Simulation summary

When AlP (F-43m) at a substitutional Mg doping level of 3.8×10²⁰ cm⁻³ (Al-site dopant fraction x = 1.56%) (neutral dopants arranged periodically, fixed undoped r2SCAN cell, without spin-orbit interaction) is calculated with TASK on r2SCAN geometries (remark: not checked against measurements), the energy shift of the top of the valence band on doping, with the cores of the host atoms lined up is 0.069 eV, the unfolded spectral weight of the valence band maximum is 84 %, the percentage contribution of magnesium to the valence band maximum (VBM) is 0.8 %, the doping-induced conduction band edge shift (aligned at the host cores) is 0.026 eV, the CBM spectral weight is 99 % and the magnesium character of the conduction band edge is 0.2 %.